HSE06 hybrid DFT predicts that arsenic vacancy near the interface of (110)-oriented GaAs with HfO2 (0.9 Å deep in GaAs, measured from interface 1 (upper (110) face of GaAs against HfO2), 3 Ga + 1 Hf neighbours) (remark: one site in one model; includes a wider rearrangement of the stack; the defect moves or rebonds away from this site; not converged with the cell's size; this method missed its lab check) has a disproportionation energy U_eff for 2 D^q → D^(q+1) + D^(q−1), q = -1 of 0.62 eV and a disproportionation energy U_eff for 2 D^q → D^(q+1) + D^(q−1), q = -2 of -0.17 eV. TASK predicts that the O interstitial near the SiO2/4H-SiC(11-20) interface (d = 1.7 Å into a-SiO2 (interface 1), coordination 1 O + 1 Si for charge 0 and 2 Si for charge -2) (remark: one site in one model; its rebonding leaves an atom further out short of a bond; its depth differs with its charge; the same calculation in HSE06 missed its lab check) has a disproportionation energy U_eff for 2 D^q → D^(q+1) + D^(q−1), q = -1 of 1.81 eV. HSE06 hybrid DFT gives Ga substituting for As near the interface of Al2O3 on In0.5Ga0.5As(110) (5.1 Å deep in In0.5Ga0.5As, measured from interface 1 (upper (110) face of In0.5Ga0.5As against Al2O3), 2 Ga + 2 In neighbours) (remark: one site in one model; this method missed its lab check) a disproportionation energy U_eff for 2 D^q → D^(q+1) + D^(q−1), q = +1 of 0.17 eV, a disproportionation energy U_eff for 2 D^q → D^(q+1) + D^(q−1), q = 0 of 0.40 eV and a disproportionation energy U_eff for 2 D^q → D^(q+1) + D^(q−1), q = -1 of 0.28 eV. TASK predicts that an In vacancy near the heterointerface of In0.5Ga0.5As grown pseudomorphically on InP(001) (2.2 Å into the In0.5Ga0.5As from interface 1, site bonded to 4 As) (remark: one site in one model; the defect moves or rebonds away from this site; not converged with the cell's size; a broken-symmetry spin state; the same calculation in HSE06 missed its lab check) has a disproportionation energy U_eff for 2 D^q → D^(q+1) + D^(q−1), q = 0 of -0.45 eV and a disproportionation energy U_eff for 2 D^q → D^(q+1) + D^(q−1), q = -1 of 0.10 eV. TASK gives O interstitial near the amorphous HfO2/amorphous InGaZn4O7 interface (interface 2, depth 1.6 Å (a-HfO2), coordinated by 1 O at charge +2 and by 1 Hf, 1 In, 2 Zn at charge -2) (remark: one site in one model; the defect moves or rebonds away from this site; its depth differs with its charge; the same calculation in HSE06 missed its lab check) a disproportionation energy U_eff for 2 D^q → D^(q+1) + D^(q−1), q = 0 of -0.26 eV and a disproportionation energy U_eff for 2 D^q → D^(q+1) + D^(q−1), q = -1 of 0.28 eV. TASK gives V_O defect in the interface region of a-ZrO2 on a-SiO2 (mixed Si/Zr coordination (1 Si, 2 Zr), 0.6 Å inside a-ZrO2 from interface 2) (remark: one site in one model; a nearby site is lower; a lower state of another sort isn't counted; includes a wider rearrangement of the stack; not converged with the cell's size; the same calculation in HSE06 missed its lab check) a disproportionation energy U_eff for 2 D^q → D^(q+1) + D^(q−1), q = 0 of 2.09 eV. HISS predicts that oxygen vacancy (V_O) in the vicinity of the Al2O3/Ge(001) interface (depth 6.0 Å in a-Al2O3 from interface 2, the lower face of Ge(001), with 3 Al nearest neighbours) (remark: one site in one model; includes a wider rearrangement of the stack; not converged with the cell's size; a lower structure may be missing; the same calculation in HSE06 missed its lab check) has a disproportionation energy U_eff for 2 D^q → D^(q+1) + D^(q−1), q = +1 of 0.73 eV. r2SCAN meta-GGA predicts that V_O defect in the interface region of a-Y2O3 on a-SiO2 (d = 3.7 Å from interface 1 into a-Y2O3, local coordination 3 × Y) (remark: one site in one model; a lower structure may be missing; the same calculation in HSE06 missed its lab check) has a disproportionation energy U_eff for 2 D^q → D^(q+1) + D^(q−1), q = +1 of 0.30 eV. TASK gives Ga vacancy (V_Ga) near the heterojunction of pseudomorphic Al0.5Ga0.5N with GaN(0001) (interface 2: N-polar GaN(000-1) in contact with Al0.5Ga0.5N, site 1.0 Å into Al0.5Ga0.5N with 4 N neighbours) (remark: one site in one model; a broken-symmetry spin state; the same calculation in HSE06 missed its lab check) a disproportionation energy U_eff for 2 D^q → D^(q+1) + D^(q−1), q = 0 of 0.80 eV. HSE06 hybrid DFT gives H interstitial close to the SiO2/Si(001) interface, 1.5% biaxially compressed (d = 1.4 Å from interface 1 into a-SiO2, bonding: 1 Si (q = +1), 1 O (q = -1)) (remark: one site in one model; its rebonding leaves an atom further out short of a bond; the H stays a proton, with its electrons on the stack's own atoms; this method missed its lab check) a disproportionation energy U_eff for 2 D^q → D^(q+1) + D^(q−1), q = 0 of -0.39 eV. HISS predicts that a Si vacancy near the interface of Si2N2O on Si(001) (5.2 Å into the Si from interface 1, at a site bonded to 4 Si) (remark: one site in one model; a nearby site is lower; a lower state of another sort isn't counted; the same calculation in HSE06 missed its lab check) has a disproportionation energy U_eff for 2 D^q → D^(q+1) + D^(q−1), q = +1 of 0.10 eV, a disproportionation energy U_eff for 2 D^q → D^(q+1) + D^(q−1), q = 0 of 1.14 eV and a disproportionation energy U_eff for 2 D^q → D^(q+1) + D^(q−1), q = -1 of 0.28 eV. HSE06 hybrid DFT gives H_i near the HfO2/SiO2/Si0.75Ge0.25(001) interface (Si0.75Ge0.25 strained to Si) (0.0 Å into the Si0.75Ge0.25 from interface 1, the upper (001) face of Si0.75Ge0.25 against SiO2, bonded to 1 Ge + 1 Si at charge +1, bonded to 1 Si at charge -1) (remark: one site in one model; this method missed its lab check) a disproportionation energy U_eff for 2 D^q → D^(q+1) + D^(q−1), q = 0 of 0.20 eV. HISS predicts that Ga vacancy (V_Ga) near the heterojunction of pseudomorphic Al0.25Ga0.75N with GaN(0001) (interface 2: N-polar GaN(000-1) in contact with Al0.25Ga0.75N, site 6.1 Å into Al0.25Ga0.75N with 4 N neighbours) (remark: one site in one model; a broken-symmetry spin state; the same calculation in HSE06 missed its lab check) has a disproportionation energy U_eff for 2 D^q → D^(q+1) + D^(q−1), q = 0 of 0.26 eV. TASK gives a missing O atom near the interface of SiO2 on a relaxed Si0.25Ge0.75(001) substrate (d = 1.6 Å from interface 2 into a-SiO2, local coordination 2 × Si) (remark: one site in one model; the same calculation in HSE06 missed its lab check) a disproportionation energy U_eff for 2 D^q → D^(q+1) + D^(q−1), q = +1 of -2.46 eV. TASK gives V_O near the a-Al2O3/β-Ga2O3(-201) interface (3.3 Å into β-Ga2O3 from interface 1, site bonded to 3 Ga) (remark: one site in one model; the same calculation in HSE06 missed its lab check) a disproportionation energy U_eff for 2 D^q → D^(q+1) + D^(q−1), q = +1 of -0.34 eV. HISS predicts that V_O near the a-SiO2/β-Ga2O3(-201) interface (d = 5.8 Å from interface 2 into a-SiO2, local coordination 2 × Si) (remark: one site in one model; not converged with the cell's size; the same calculation in HSE06 missed its lab check) has a disproportionation energy U_eff for 2 D^q → D^(q+1) + D^(q−1), q = +1 of -1.50 eV. HISS predicts that O_i in the interface region of Al2O3 on Ga-terminated GaAs(001) (8.1 Å into the GaAs from interface 2, the lower cation-terminated (001) face of GaAs against Al2O3, bonded to 1 As + 1 Ga at charge 0, bonded to 4 Ga at charge -2) (remark: one site in one model; the same calculation in HSE06 missed its lab check) has a disproportionation energy U_eff for 2 D^q → D^(q+1) + D^(q−1), q = -1 of -2.38 eV. TASK gives N on O's site near the interface of Al2O3 on Al0.25Ga0.75N(0001) (2.9 Å into the amorphous Al2O3 from interface 2, the N face, (000-1), of Al0.25Ga0.75N against Al2O3, at a site bonded to 3 Al) (remark: one site in one model; not converged with the cell's size; its depth differs with its charge; the same calculation in HSE06 missed its lab check) a disproportionation energy U_eff for 2 D^q → D^(q+1) + D^(q−1), q = +1 of -1.42 eV. HISS predicts that interstitial O near the interface of amorphous Al2O3 on monolayer MoS2 (2.1 Å into the amorphous Al2O3 from interface 1, bonded to 1 Al + 1 O at charge +2, bonded to 2 Al + 1 H at charge -2) (remark: one site in one model; the defect moves or rebonds away from this site; the same calculation in HSE06 missed its lab check) has a disproportionation energy U_eff for 2 D^q → D^(q+1) + D^(q−1), q = -1 of -1.35 eV. TASK predicts that O_i near the o-Hf0.5Zr0.5O2(100)/a-SiO2 interface (1.2 Å from interface 1 on the a-SiO2 side, q = +2: 1 O + 1 Si neighbours, q = -2: 1 Hf + 1 Si neighbours) (remark: one site in one model; not converged with the cell's size; the same calculation in HSE06 missed its lab check) has a disproportionation energy U_eff for 2 D^q → D^(q+1) + D^(q−1), q = -1 of -0.08 eV. TASK predicts that a Ge dangling bond (backed by three O) near the interface of GeO2 on Ge(110) (2.0 Å into the amorphous GeO2 from interface 2) (remark: one site in one model; the same calculation in HSE06 missed its lab check) has a disproportionation energy U_eff for 2 D^q → D^(q+1) + D^(q−1), q = 0 of 0.90 eV. HISS predicts that interstitial H near the interface of SiO2 on relaxed Si0.75Ge0.25(001) (8.6 Å into the Si0.75Ge0.25 from interface 1, bonded to 2 Si at charge +1, bonded to 1 Si at charge -1) (remark: one site in one model; its depth differs with its charge; the same calculation in HSE06 missed its lab check) has a disproportionation energy U_eff for 2 D^q → D^(q+1) + D^(q−1), q = 0 of -0.44 eV. HSE06 hybrid DFT gives interstitial oxygen in amorphous gallium zinc oxide (Ga:Zn = 1:2) (site hosting a peroxide anion at net defect charge 0, cation–O distances 1.89 Å (Ga) and 1.98 Å (Zn) for one atom, 1.96 and 1.98 Å (both Zn) for the other) (remark: a learned potential made the glass; not checked against measurements, and a related check on crystals missed; a single hole may be bound too weakly; one site in one model; includes a lasting rearrangement of the glass; a lower form of another sort isn't counted) an effective U of the defect of -0.67 eV. TASK gives F interstitial near the amorphous HfO2/amorphous In3GaZn2O8 interface (0.6 Å inside a-HfO2 from interface 2, Hf coordination number 1 (q = +1) and 2 (q = -1)) (remark: one site in one model; includes a wider rearrangement of the stack; involves a charge at which the stack's own anions bond to each other; not converged with the cell's size; the same calculation in HSE06 missed its lab check) a disproportionation energy U_eff for 2 D^q → D^(q+1) + D^(q−1), q = 0 of -0.14 eV. HSE06 hybrid DFT predicts that an Al vacancy near the SiO2/polar-Al0.25Ga0.75N interfaces (interface 1, metal-polar (0001) surface of Al0.25Ga0.75N adjoining SiO2: site 3.1 Å within Al0.25Ga0.75N, bonded to 4 N) (remark: one site in one model; the defect moves or rebonds away from this site; a broken-symmetry spin state; this method missed its lab check) has a disproportionation energy U_eff for 2 D^q → D^(q+1) + D^(q−1), q = +1 of 0.19 eV. TASK gives Zn_Hf near the a-HfO2/a-InGa3Zn2O8 interface (d = 0.9 Å from interface 2 into a-HfO2, local coordination 6 × O) (remark: one site in one model; includes a wider rearrangement of the stack; involves a charge at which the stack's own anions bond to each other; not converged with the cell's size; the same calculation in HSE06 missed its lab check) a disproportionation energy U_eff for 2 D^q → D^(q+1) + D^(q−1), q = +1 of 0.00 eV and a disproportionation energy U_eff for 2 D^q → D^(q+1) + D^(q−1), q = 0 of 1.01 eV. r2SCAN meta-GGA gives O interstitial in amorphous In-Ga-Zn-O (In:Ga:Zn = 1:4:1) (site whose q = 0 optimized structure is a peroxide, cation distances 1.94 Å (Ga) and 2.22 Å (In) for one O, 1.93 and 2.27 Å (both Ga) for the other) (remark: a learned potential made the glass; not checked against measurements, and a related check on crystals missed; a single hole may be bound too weakly; one site in one model; a lower form of another sort isn't counted) an effective U of the defect of -0.39 eV. r2SCAN meta-GGA predicts that Sc on Hf's site near the interface of monoclinic HfO2(001) on amorphous SiO2 (interface 2, 1.1 Å deep in monoclinic HfO2, 7 bonds to O) (remark: one site in one model; involves a charge at which the stack's own anions bond to each other; the same calculation in HSE06 missed its lab check) has a disproportionation energy U_eff for 2 D^q → D^(q+1) + D^(q−1), q = 0 of 0.41 eV. HSE06 hybrid DFT gives In_Hf near the a-HfO2/a-InGaZnO4 interface (d = 1.5 Å from interface 1 into a-HfO2, local coordination 6 × O) (remark: one site in one model; includes a wider rearrangement of the stack; involves a charge at which the stack's own anions bond to each other; not converged with the cell's size; this method missed its lab check) a disproportionation energy U_eff for 2 D^q → D^(q+1) + D^(q−1), q = 0 of -1.60 eV. r2SCAN meta-GGA gives interstitial O near the interface of amorphous Al2O3 on amorphous In3GaZn2O8 (1.4 Å into the amorphous Al2O3 from interface 2, bonded to 1 Al + 2 O at charge +2, bonded to 3 Al + 1 In at charge -2) (remark: one site in one model; includes a wider rearrangement of the stack; the same calculation in HSE06 missed its lab check) a disproportionation energy U_eff for 2 D^q → D^(q+1) + D^(q−1), q = -1 of -0.13 eV. HSE06 hybrid DFT gives an O vacancy near the interface of amorphous Al2O3 on ZnO(11-20) (1.7 Å into the amorphous Al2O3 from interface 1, at a site bonded to 3 Al) (remark: one site in one model; a nearby site is lower; a lower state of another sort isn't counted; a lower structure may be missing; this method missed its lab check) a disproportionation energy U_eff for 2 D^q → D^(q+1) + D^(q−1), q = +1 of -0.88 eV. HSE06 hybrid DFT gives a C dangling bond (backed by three C) near the interface of SiO2 on diamond(111) (0.9 Å into the diamond from interface 2) (remark: one site in one model; this method failed its lab check on Si and SiC) a disproportionation energy U_eff for 2 D^q → D^(q+1) + D^(q−1), q = 0 of 3.19 eV.